Simulation summary

r2SCAN+rVV10 predicts that La2ZnNiS6 (P21) has a maximum magnetic moment on an individual atom of 1.39 μB, a saturation magnetic polarisation Js of 0.00 T and a min(E_non-FM) − EFM of -23 meV per magnetic atom.

DFT-r2SCAN predicts that K2CuMn2(SH)S3 (Cm) has a maximum altermagnetic splitting ΔE_max of 0.24 eV, an avg. altermagnetic splitting ΔE_avg of 0.066 eV and an energy of the lowest non-altermagnetic order relative to the lowest altermagnetic order of 1.1 meV per magnetic atom.

DFT-r2SCAN gives a (311) slab of Heusler Fe2TiAl a surface energy γ of 2.15 J m⁻².

r2SCAN+rVV10 gives SnSe3 (P2) a mass per unit volume of 5.39 g/cm^3, a formation energy with respect to competing phases of 20 meV/atom and an energy of cohesion of 3.21 eV per atom.

PBEsol+DMFT at 600 K, paramagnetic gives MgCd2FeSn2O8 (Pmc21) a largest dynamically screened local magnetic moment along a single axis in the paramagnetic phase (DMFT) of 3.87 μB and a computed energy gap of the paramagnetic state from dynamical mean-field theory of 0.2 eV.

r2SCAN+rVV10 predicts that Ru3Se5F2 (P21) has a maximum magnetic moment on an individual atom of 1.06 μB, a saturation magnetic polarisation Js of 0.00 T and a min(E_non-FM) − EFM of -42 meV per magnetic atom.

DFT-r2SCAN gives Mo7C2 (Pmn21) a magnetic moment of 0.00 μB/atom.

DFT-r2SCAN predicts that MoMnRu6 (P-6m2) has an average volume per atom of 13.7 Å³/atom.

DFT-PBEsol predicts that ScTiMn3Ge (P63mc) has a mass per unit volume of 6.86 g/cm^3, a formation energy with respect to competing phases of 93 meV/atom and a density of states at the Fermi level of 0.80 per eV per atom.

r2SCAN+U gives Ag4Fe2Mo3O14 (R3m) a G-modulus of 15 GPa and an elastic modulus of 43 GPa.

r2SCAN+rVV10 gives KNa3Cr4Te8 (R-3m) a maximum magnetic moment on an individual atom of 3.33 μB, a saturation magnetic polarisation Js of 0.33 T and a min(E_non-FM) − EFM of 27 meV per magnetic atom.

PBEsol+U+V gives MgTi3O6 (Ia-3) (element: Ti) an average linear-response Hubbard U of 5.61 eV, a mean linear-response V (metal–ligand) of 1.11 eV and a d-projected weight at the valence-band maximum (VBM) within PBEsol+U+V of 73 %.